First-principles data

harmonic transition-state theory on r2SCAN+rVV10//rev-vdW-DF2 gives the reaction HCOOH* → HCO* + OH* on Ru(10-15) precovered with 2.2 tmm per nm² (1.35 nm² cell, tmm: trimethylenemethane) (remark: the same calculation in rev-vdW-DF2 missed its lab check on clean surfaces' barriers; the layer has a lower arrangement that the search missed; counts from the reactant's rearranged layer; the search may have missed a lower arrangement of the layer; any barrier to entering the layer is left out) a log10 of the reaction probability per collision from the gas (300 °C, if the layer doesn't block it) of 0.0.